- S2Si (space group P21/c): HSE06+D3(BJ) theoretical largest E_g near the Fermi energy 4.114 eV, theoretical electronic gap between occupied and empty levels 4.114 eV
- La4AsTe3 (space group Cmmm): r²SCAN+SOC density of states N(E) averaged over approximately E_F ± 0.4 eV 0.533 states/eV per atom